Simulation summary

When Li2CuBr4 (space group C2/m, No. 12) is calculated with r2SCAN+U, the E_hull is 21 meV per atom and the ρ_calc is 4.07 g/cm³.
We ran r²SCAN on AgRuO3 (space group R-3, No. 148) and found that its EFG Vzz (Ag) is 1.24 ×10²¹ V/m², its Ag quadrupolar asymmetry parameter ηQ is 0.00, its EFG Vzz (Ru) is 5.96 ×10²¹ V/m², its Ru quadrupolar asymmetry parameter ηQ is 0.00, its abs(CQ) for Ru is 66.3 MHz and its highest ν_NQR(Ru) is 19.9 MHz.
When SrSc2Pt2 (space group I4/mmm) is calculated with r²SCAN, the imaginary part of the interband dielectric function at 3 eV is 6.9 and the imaginary part of the interband dielectric function at 5 eV is 8.3.
We ran r²SCAN on LiVTeO6 (space group P-31c, No. 163) and found that its formation enthalpy is -1.8 eV atom⁻¹.
We ran r2SCAN+U+rVV10 on KTi2Cl6 (space group C2/m, No. 12) and found that its EFG Vzz (K) is -1.60 ×10²¹ V/m², its K quadrupolar asymmetry parameter ηQ is 0.12, its abs(CQ) for K is 2.33 MHz, its highest ν_NQR(K) is 1.17 MHz, its EFG Vzz (Ti) is 5.28 ×10²¹ V/m² and its Ti quadrupolar asymmetry parameter ηQ is 0.74.
We ran HSE on MnUO4 (space group Imma) and found that its calculated band gap is 1.9 eV.
We ran r²SCAN on In5Ga2 (space group P4/mbm, No. 127) and found that its In 5s PDOS per atom integrated over occupied states is 1.2, its In 5s-band center vs. EF (occupied states) is -4.67 eV, its In 5p PDOS per atom integrated over occupied states is 1.7, its In 5p-band center vs. EF (occupied states) is -3.56 eV, its Ga 4s PDOS per atom integrated over occupied states is 1.4 and its Ga 4s-band center vs. EF (occupied states) is -4.99 eV.
We ran HSE on RbPdAsS4 (space group I4/mcm, No. 140) and found that its calculated band gap is 2.6 eV.
We ran r²SCAN on La2Ag3Al5 (space group P-4m2, No. 115) and found that its orbital-resolved DOS at EF for La 5d (eV⁻¹ per La atom) is 1.06, its orbital-resolved DOS at EF for La 4f (eV⁻¹ per La atom) is 0.10, its orbital-resolved DOS at EF for Ag 4d (eV⁻¹ per Ag atom) is 0.066 and its orbital-resolved DOS at EF for Al 3p (eV⁻¹ per Al atom) is 0.36.
We ran r²SCAN on YPd6Zn (space group P4/mmm, No. 123) and found that its orbital-resolved DOS at EF for Y 4d (eV⁻¹ per Y atom) is 0.59, its orbital-resolved DOS at EF for Pd 4d (eV⁻¹ per Pd atom) is 0.89 and its orbital-resolved DOS at EF for Zn 3d (eV⁻¹ per Zn atom) is 0.015.
We ran r2SCAN+rVV10 on Rb3AgTe2 (space group R-3c) and found that its CBM effective mass is 0.33 m_0.
When Ag3CuF6 (space group P2_1/c, No. 14) is calculated with r²SCAN, the m*_DOS (electrons) is 11 m_0, the CB effective density of states at 300 K is 9.2e+20 cm^-3, the splitting between the lowest CB and the next like-spin CB is 0.00 eV, the hole effective mass is 14 m_0, the hole DOS effective mass is 13 m_0 and the valence-band effective DOS at 300 K is 1.2e+21 cm^-3.
When LaInWO6 (space group P-31c, No. 163) is calculated with r²SCAN, the effective mass of conduction electrons within the a–b plane is 0.64 m_0 and the c-axis electron effective mass is 2.9 m_0.
We ran r²SCAN on MnCoGa2 (space group P4/mmm, No. 123) and found that its EFG Vzz (Mn) is 4.31 ×10²¹ V/m², its Mn quadrupolar asymmetry parameter ηQ is 0.00, its abs(CQ) for Mn is 34.4 MHz, its highest ν_NQR(Mn) is 10.3 MHz, its EFG Vzz (Co) is 8.00 ×10²¹ V/m² and its Co quadrupolar asymmetry parameter ηQ is 0.00.
We ran r²SCAN on La2NiRhGe4 (space group Amm2, No. 38) and found that its orbital-resolved DOS at EF for La 5d (eV⁻¹ per La atom) is 0.50, its orbital-resolved DOS at EF for La 4f (eV⁻¹ per La atom) is 0.089, its orbital-resolved DOS at EF for Ni 3d (eV⁻¹ per Ni atom) is 0.59, its orbital-resolved DOS at EF for Rh 4d (eV⁻¹ per Rh atom) is 0.43, its orbital-resolved DOS at EF for Ge 4s (eV⁻¹ per Ge atom) is 0.046 and its orbital-resolved DOS at EF for Ge 4p (eV⁻¹ per Ge atom) is 0.28.
When Sr3Pt7In2 (space group R-3m) is calculated with r²SCAN, the CIE L* is 82, the a* value is -2, the CIELAB b* is 4 and the C* is 4.
We ran r²SCAN on Hf3Pt12Sn (space group P4/mmm, No. 123) and found that its average Bader volume per Hf atom is 11.3 Å³, its average Bader volume per Pt atom is 17.5 Å³ and its average Bader volume per Sn atom is 14.0 Å³.
When AgCu3V4O12 (space group Im-3) is calculated with r²SCAN, the Ag magnetic moment is 0.03 μ_B, the Cu magnetic moment is 0.48 μ_B, the V magnetic moment is -0.53 μ_B and the O magnetic moment is 0.10 μ_B.
We ran r²SCAN on Pd8BiP2 (space group C2/m, No. 12) and found that its P 3p PDOS per atom integrated over occupied states is 3.5 and its P 3p-band center vs. EF (occupied states) is -5.51 eV.
When Tl2MnTe2 (space group Ibam, No. 72) is calculated with r2SCAN+rVV10 shifted to the HSE06 gap, the calculated energy difference ΔE (absorption onset minus band gap) is 0.15 eV, the photon energy at which the direct absorption coefficient reaches 10 μm⁻¹ is 2.09 eV, the coefficient of direct absorption for 589 nm light is 10 per μm and the ideal solar cell efficiency for a 0.5 μm thick absorber with direct absorption only is 24.7 %.
When Sc4Ir7Ga6 (space group Im-3m, No. 229) is calculated with r²SCAN, the imaginary part of the interband dielectric function at 3 eV is 18 and the imaginary part of the interband dielectric function at 5 eV is 7.7.
We ran r²SCAN on Ti3CN2 (space group Immm, No. 71) and found that its K0 is 286 GPa.
When NH4FePO4·H2O (space group Pc, No. 7) is calculated with HSE, the calculated smallest direct gap is 4.06 eV.
We ran r2SCAN+rVV10 on AgAuSe4 (space group P2_1/m, No. 11) and found that its orbital-resolved DOS at EF for Ag 4d (eV⁻¹ per Ag atom) is 0.005, its orbital-resolved DOS at EF for Au 5d (eV⁻¹ per Au atom) is 0.005 and its orbital-resolved DOS at EF for Se 4p (eV⁻¹ per Se atom) is 0.011.
We ran r2SCAN+rVV10 shifted to the HSE06 gap on Ca3AlAs3 (space group Cmce, No. 64) and found that its calculated energy difference ΔE (absorption onset minus band gap) is 0.45 eV, its photon energy at which the direct absorption coefficient reaches 10 μm⁻¹ is 2.53 eV, its coefficient of direct absorption for 589 nm light is 1.4 per μm and its ideal solar cell efficiency for a 0.5 μm thick absorber with direct absorption only is 18.4 %.
When Rb2Mo(IO3)6 (space group R-3, No. 148) is calculated with r²SCAN, the dE_g/dP is 8.5 meV/GPa, the calculated change in band gap per unit volumetric strain is -0.23 eV, the calculated slope of the minimum direct gap vs. ln(V/V0) is -0.23 eV, the volume dependence of the magnetic moment, ∂ln m/∂ln V is 0.06 and the bulk modulus is 26.7 GPa.
When ScMgRuPd (space group P4mm, No. 99) is calculated with r²SCAN, the average Bader volume per Sc atom is 10.2 Å³, the average Bader volume per Mg atom is 5.5 Å³, the average Bader volume per Ru atom is 24.6 Å³ and the average Bader volume per Pd atom is 24.4 Å³.
We ran r2SCAN+rVV10 on MgZnPo2 (space group I-42d, No. 122) and found that its calculated direct band gap with SOC is 0.22 eV.
We ran r²SCAN on NiRh3In4 (space group I4/mmm) and found that its real dielectric function ε1(633 nm) is -1.7 and its imaginary part of the relative permittivity at 633 nm is 13.
When Rb3PaNp3S8 (space group R-3m, No. 166) is calculated with r2SCAN+rVV10, the effective mass of conduction electrons within the a–b plane is 0.54 m_0 and the c-axis electron effective mass is 0.88 m_0.
When GaPOSe3 (space group P1) is calculated with r²SCAN, the K0 is 24 GPa.
When Y2CuP (space group Amm2, No. 38) is calculated with r²SCAN, the bare conduction-electron plasma energy Ep is 2.98 eV, the lowest unscreened intraband plasma energy over electric-field directions is 2.00 eV, the lowest plasmon energy ħω_pl is 15.33 eV, the fraction of incident sunlight absorbed by an opaque specimen is 57 %, the daylight transmittance of a 10 nm film is 42 % and the hyperbolic window width is 0.00 eV.